Simulation summary

the study of adsorption in the RPA (on RPBE's orbitals and structures) gives the (010) surface of MgPd2 [Pnma] an E_top − E_other for CO (RPA, most favorable other site) of 0.17 eV and a RPA energy of H at the top site relative to its most stable non-top site of 0.36 eV.

DFT-r2SCAN gives LuNi4P2 [No. 136] a crystal density of 9.04 g/cm³, a decomposition energy (negative if stable) of -10 meV/atom, a cohesion energy of 5.11 eV/atom and a D(E_F) of 0.66 per eV per atom.